First-principles data

When a bilayer of α-In2Se3-type Al2Se3 (fourfold side down) in AbBcA CbBaC stacking (stacking sequence read from the bottom up, capital letters denote anions) is calculated with LDA (remark: not checked against measurements; rough, as the gap is nearly or fully closed), the energy relative to AbBcA BaAcB stacking is 2.77 meV per unit cell, the interlayer spacing between the facing atomic planes is 3.169 Å, the electrostatic potential step (vacuum above minus below) is -3242.4 mV, the interlayer shear mode of rigid layers is 13.2 cm-1 and the interlayer breathing mode of rigid layers is 25.2 cm-1.